[r²SCAN+rVV10] tetragonal ordered Mg0.5Zn0.5Se (P-4m2), silicon substitutional on magnesium, ordered alloy: shortest Si–Se bond length, q = 0 = 2.42 Å, off-centre displacement of the Si atom at charge 0 = 1.56 Å